Calculated properties

Within MACE-MPA-0 (machine-learned potential), Fe3Co3Pt4 (P3m1) is found to have a formation energy per atom of 0.0 eV/atom.

MnFe7 (I4/mmm) was studied in PBEsol+DMFT, where its max. long-lived d moment (PM state) equals 1.839 Bohr magnetons and its largest unscreened (instantaneous) d-shell local moment equals 2.631 Bohr magnetons.